r2SCAN + one-dimensional multiphonon theory with HSE06 coupling run on α-Al2O3 (R-3c), F on O's site next to a vacancy of O, net spin 0 μB at charge +3 and 1 μB at charge +2, in a metastable form at charge +3 (remark: the pair isn't bound at some charges; other routes probably dominate; the repulsion is overstated; such values missed their lab check badly, and real capture can be far faster) finished: direct multiphonon hole capture cross-section at 300 K, charge state +2 = 1.3e-24 cm²
HSE06 on r2SCAN geometries run on amorphous oxide with a metal composition of In:Ga:Zn = 2:1:1, In atom (bonded to 6 O; 3.84 Å from the defect) at an O vacancy with one H 2.6 Å away (charge -1; as H on metal; the missing O was bonded to 3 In; the metals nearest to the vacant site are In at 1.7 Å, In at 1.8 Å, In at 2.3 Å, In at 3.1 Å and Ga at 3.4 Å) (remark: such values missed their lab check, which had only other elements; a learned potential made the glass; it may ionize in a larger cell; metals trap two of the electrons, and in HSE06 such forms are almost never as stable as charge +1) finished: nuclear quadrupole interaction constant C_Q(¹¹⁵In) = 125 MHz
collision-limit rate theory on CCSD(T)//ωB97X-D3(BJ) run on gas-phase ligand-exchange reaction TiH2I2 + BH3 → TiH3I + BH2I (remark: not checked against measurements; no saddle was found, and the real rate may be far lower; the pair may be trapped as a complex) finished: log10 of an upper limit on the rate constant (cm³ molecule⁻¹ s⁻¹) at 100 °C in the high-pressure limit = -27.7, log10 of an upper limit on the rate constant (cm³ molecule⁻¹ s⁻¹) at 200 °C in the high-pressure limit = -23.7, log10 of an upper limit on the rate constant (cm³ molecule⁻¹ s⁻¹) at 300 °C in the high-pressure limit = -21.0, log10 of an upper limit on the rate constant (cm³ molecule⁻¹ s⁻¹) at 400 °C in the high-pressure limit = -19.1
ωB97M-V/SMD//B3LYP-D4 run on fourth transition state (TS4) of water attack, assisted by H3PO4, on the Si-N bond of the silicon nitride model cluster SiF3-NHSi(OH)3 in aqueous solution, 3 further explicit waters, etchant at 1 mol/L, associative path; at this point: H transfer finished: Si(central)–N(leaving) Wiberg index = 0.43, IAO atomic charge at the Si centre = 1.93 e, IAO charge on the leaving N = -0.96 e
rev-vdW-DF2 run on bare WC(0001), ending in W, ordered monolayer of the thiol C18H38S (R-SH → RS* + ½ H2, R = octadecyl), 3.9 molecules per nm², 2 per cell finished: n(gauche) for the tail bonds = 0 per cell, average number of bonds to the surface = 3 per molecule, mean bond length between adsorbate S and surface W = 2.51 Å
DFT-PBEsol run on W (Im-3m, no. 229), Cl atom adsorption on the (110) surface, stepped (5 4 -1) surface without reconstruction, 11.6 Å terraces, step edges parallel to [1-11], one Cl for every 8.2 Å of step, at the terrace center and 3-fold coordinated by terrace W finished: height relative to the unrelaxed terrace = 1.83 Å, minimum Cl-W distance = 2.47 Å
DFT-PBEsol run on orthorhombic Pca2_1 Hf0.5Zr0.5O2 with Al and Gd on 3.12% and 3.12% of the cation sites and compensating V_O on 1.56% of the O sites, stress-free, one SQS (Hf15Zr15AlGdO63), homogeneous switching, polar layers become spacers and spacers become polar (remark: not checked against measurements) finished: energy offset of the reversed-polarization state from the starting state, without dopant migration = 22.2 meV per formula unit, c-axis spontaneous polarization, half the polarization change on switching = 47.0 μC/cm²
RPBE on r2SCAN geometries run on TaN (P-62m, no. 189), bismuth on the tantalum site (BiTa), lowest-energy inequivalent site (remark: not checked against measurements; may not be converged with the cell's size) finished: solution energy of Bi relative to bulk Bi and bulk Ta = 5.08 eV
DFT-r2SCAN run on diamond cubic Si (Fd-3m), Au on Si's site next to interstitial vanadium (V, which isn't a vacancy), in its lowest form at each charge (remark: the spin is unsure) finished: min eig(Pij), elastic dipole tensor, q = +1, EF − E_VBM = 0 (positive for expansion) = 2.9 eV, middle eigenvalue of the elastic dipole tensor, charge state +1, EF at the valence band maximum (positive for lattice expansion) = 3.1 eV, largest principal value of the elastic dipole tensor in charge state +1 with the Fermi level at the VBM (positive for lattice expansion) = 11.3 eV
RPBE//rev-vdW-DF2 run on reaction Ru(hfac)2(CO)2* → Ru(hfac)(CO)2* + hfac* on Ru(0001), hfac: hexafluoroacetylacetonate (remark: the saddle is mainly another motion than the bond's breaking; the top lies below the separated reactants or products) finished: Ea,app (from the gas-phase reactant) = 1.00 eV
HISS run on substitutional W on an Ga site near the amorphous HfO2/amorphous InGaZnO4 interface, a-InGaZnO4 side of interface 1, d = 2.8 Å (remark: one site in one model; the glass itself may hold the carrier; a lower state of another sort isn't counted) finished: defect level (+3/+1) above EV of a-InGaZnO4 = 3.25 eV
DD-PBE0 on HSE06 geometries run on BN (F-43m), Mn on B's site, charge 0, spin 2, about D2d symmetry, nucleus: B with 4 N at 1.54 to 1.58 Å, 2.6 Å from the atom with the most spin, mean of 8 alike (remark: the ground state is unsure) finished: isotropic ¹¹B hyperfine coupling constant = 3.52 MHz, dipolar hyperfine coupling T of ¹¹B (A∥ = a_iso + 2T) = 1.37 MHz, ∫(ρ↑ − ρ↓) dV over the atom's Voronoi cell = 0.014 electrons
PBEsol on HSE06 geometries run on 4H-SiC, oxygen-silicon pair (O_i–Si_C), 4H polytype, charge -1, spin 1/2, on the hexagonal site of C, about Cs symmetry, nucleus: C with 4 Si at 1.86 to 1.89 Å, 3.28 Å from the atom with the most spin (remark: this charge is never the stable one) finished: isotropic ¹³C hyperfine coupling constant = 21.9 MHz, dipolar ¹³C hyperfine coupling constant T (A∥ = a_iso + 2T) = 4.10 MHz, ∫(ρ↑ − ρ↓) dV over the atom's Voronoi cell = 0.043 electrons
r2SCAN+rVV10 run on polar orthorhombic (Pca21) Hf0.25Zr0.75O2 with La on 6.25% of the cation sites and compensating vacancies on 1.56% of the O sites, stress-free, one quasi-random Zr23Hf7La2O63 cell, lowest unconstrained path found for polarization reversal in 32 formula units finished: cell volume per cation at the saddle point = 34.47 Å³, calculated electronic band gap (at the transition state) = 4.17 eV
DFT-HSE06 run on HfZrO4 (Pc), W on Hf's site next to interstitial H, polar orthorhombic phase, Hf and Zr in alternate (001) planes, charge +1, spin 1, about C1 symmetry, nucleus: Zr with 7 O at 2.03 to 2.27 Å, 3.37 Å from the atom with the most spin finished: ∫(ρ↑ − ρ↓) dV over the atom's Voronoi cell = 0.005 electrons, PAW-sphere s spin population of the atom = 0.002 electrons, d-projected spin magnetization within the atom's PAW sphere = 0.003 electrons
DFT-PBEsol run on cation-codoped polar orthorhombic ZrO2 containing Sr (6.25% of cation sites) and Nb (12.5% of cation sites), at zero stress, single quasirandom Zr26Nb4Sr2O64 supercell without domain walls, tensor axes: 1 long axis, 3 along P (P = 0 in fluorite) (remark: not checked against measurements) finished: elastic constant C11 = 301 GPa, elastic constant C22 = 343 GPa, elastic constant C33 = 355 GPa, elastic constant C23 = 123 GPa, elastic constant C13 = 101 GPa, elastic constant C12 = 121 GPa